Computed values

Within r2SCAN on r2SCAN+rVV10 geometries, a surface Mo atom (bonded to 10 Mo, and to C of the adsorbate; level with the adsorbate-free surface's top heavy atom; one of 3 alike) beside intact adsorbed CoCp2 on bare Mo(110) (coverage 0.89 per nm²) (remark: partly dissociated, with a bond stretched by over 18%) is found to have a ground-state Bader charge of Mo of 0.27 e, a final-state partial charge on Mo from Bader analysis, including the charge of the core hole of -0.19 e and a range of initial-state Mo 3d5/2 core-level shifts among like atoms (max − min) of 0.05 eV.